Calculated properties

Hf4CoAg (F-43m) was studied in DFT-r2SCAN (remark: the magnetic order is undecided), where its magnetic moment per atom equals 0.03 μ_B/atom.
Ca₅Co₃Si₄O₁₆ (P-1) was studied in r²SCAN+U (remark: the magnetic order is undecided), where its magnetic moment per atom equals 0.32 μ_B/atom.
CsLiBr₂ (P4/nmm) was studied in r²SCAN+rVV10, where its magnetic moment per atom equals 0.00 μ_B/atom.
Ca₃Pd₇As₄ (C2/m) was studied in DFT-r2SCAN, where its magnetic moment per atom equals 0.00 μ_B/atom.
CoSnF6 (R-3) was studied in r²SCAN+U, where its magnetic moment per atom equals 0.00 μ_B/atom.
Within DFT-r2SCAN, Sc₃As₂S (Immm) is found to have a magnetic moment per atom of 0.00 μ_B/atom.
Within HSE06+D3, chalcopyrite AgAlSe₂ is found to have a magnetic moment per atom of 0.00 μ_B/atom.
HfV₂B₂ (I4/mmm) was studied in DFT-r2SCAN, where its magnetic moment per atom equals 0.00 μ_B/atom.
Within DFT-r2SCAN, orthorhombic CaCl₂ (Pnnm) is found to have a magnetic moment per atom of 0.00 μ_B/atom.
Within DFT-r2SCAN, Ti6GeN (R-3m) is found to have a magnetic moment per atom of 0.00 μ_B/atom.
Within DFT-r2SCAN, InAlBi2 (I-42d) is found to have a magnetic moment per atom of 0.00 μ_B/atom.
Ti₂NH (P3m1) was studied in DFT-r2SCAN, where its magnetic moment per atom equals 0.00 μ_B/atom.
Within r²SCAN+rVV10, orthorhombic SiP2 (Pbam) is found to have a magnetic moment per atom of 0.00 μ_B/atom.
Within HSE06+D3, Cu₂BeGeTe₄ (I-42m) is found to have a magnetic moment per atom of 0.00 μ_B/atom.
Within DFT-r2SCAN, La₂O (R-3m) is found to have a magnetic moment per atom of 0.00 μ_B/atom.
Within DFT-HSE06, KLaO2 (R-3m) is found to have a magnetic moment per atom of 0.00 μ_B/atom.
Within DFT-r2SCAN, Ca2SCl2 (P-3m1) is found to have a magnetic moment per atom of 0.00 μ_B/atom.
cubic CaZrO3 (Pm-3m) was studied in r²SCAN0, where its magnetic moment per atom equals 0.00 μ_B/atom.
Fe₇Ni₅ (P4/mmm) was studied in DFT-r2SCAN, where its magnetic moment per atom equals 1.92 μ_B/atom.
Within DFT-r2SCAN, Li2MgZnN2 (I-42d) is found to have a magnetic moment per atom of 0.00 μ_B/atom.
Within DFT-r2SCAN, PtS (P4₂/mmc) is found to have a magnetic moment per atom of 0.00 μ_B/atom.
TiMnPt₂ (P4/mmm) was studied in DFT-r2SCAN, where its magnetic moment per atom equals 0.73 μ_B/atom.
Within r²SCAN+rVV10, KNbWO₆ (Ima2) is found to have a magnetic moment per atom of 0.00 μ_B/atom.
Within DFT-r2SCAN, ZrMnSi (Pnma) is found to have a magnetic moment per atom of 0.00 μ_B/atom.